| Compound | Symmetry | System | Method | Remark | Result |
|---|---|---|---|---|---|
| Mg$_8$S$_3$O$_2$SeTe$_2$ | Pmm2 | - | LAK | doubtful: it includes the strain energy of another functional's geometry | E$_{form}$ -1.56 eV atom⁻¹ |
| Fe$_2$ZnAl | I$\bar{4}$m2 | - | PET-OMat-S (machine-learned potential) | - | atomic volume 12.7 Å^3/atom |
| CaSn$_2$S$_3$ | I4/mmm | - | r2SCAN+SOC | - | hole conductivity effective mass (directional harmonic mean) 0.078 m0 |
| UMoC2 | Pnma | (001) surface, 5.5 Å film | LDA (VWN) | doubtful: it includes the strain energy of another functional's geometry | specific surface energy 3.43 J/m^2 |
| HfZrAg | I4mm | point defect Ti$_\text{Zr}$, 1 in every 9 substituted | HSEsol | - | average DOS within approximately ±0.4 eV of the Fermi level 0.370 states/eV per atom |
| RuB | P63/mmc | (10-10) surface, 7.4 Å film | SG4 | - | calculated electronic band gap 0.00 eV |
| MgMnBi$_2$S$_4$Br$_2$ | C2/m | - | PBEsol+DMFT | not the ground state | largest long-lived d-shell local moment in the paramagnetic state 4.806 μB; maximum short-time (τ = 0) d-shell moment 4.827 μB |
| Sc$_2$CrH$_6$ | Fm$\bar{3}$m | (111) facet, t$_{film}$ = 11.2 Å | HLE16 | - | electron affinity (EA) 3.28 eV |
| NbAu$_2$Zn$_3$ | P4/mmm | (101) facet, t$_{film}$ = 11.1 Å | HISS | - | WF 4.70 eV |
| ZrTiTe$_3$ | P2$_1$/m | (010) facet, t$_{film}$ = 3.8 Å | r²SCAN | - | specific surface energy 0.46 J/m^2 |
| La$_4$Po$_3$Te | Pm$\bar{3}$m | - | AM05+SOC | doubtful: it includes the strain energy of another functional's geometry | E$_{form}$ -1.22 eV atom⁻¹ |
| Ba$_6$Mg$_7$ | R$\bar{3}$m | point defect V$_\text{Ba}^{0}$ (15-fold site), 26-atom supercell | r²SCAN | - | average DOS within approximately ±0.4 eV of the Fermi level 0.985 states/eV per atom |
| Na$_4$AgI$_5$ | R$\bar{3}$m | - | PET-OMat-S (machine-learned potential) | - | E$_{form}$ -1.15 eV atom⁻¹ |
| HfNi$_2$Si$_3$ | C2/m | point defect Hf$_\text{i}^{0}$, 48-atom supercell, referenced to the pure elements | vdW-DF3-opt2 | doubtful: it includes the strain energy of another functional's geometry | formation energy E$_f$ 3.67 eV |
| PtTa$_2$Se$_6$ | - | point defect Mo$_\text{Ta}$ in a sheet, 1 in every 6 substituted | r2SCAN+SOC | doubtful: it includes the strain energy of another functional's geometry | substitutional energy 1.46 eV |
| Cs$_2$K$_2$HgSb$_2$ | R$\bar{3}$m | (11$\bar{2}$0) facet, t$_{film}$ = 12.2 Å | HISS | - | electron affinity (EA) 1.89 eV |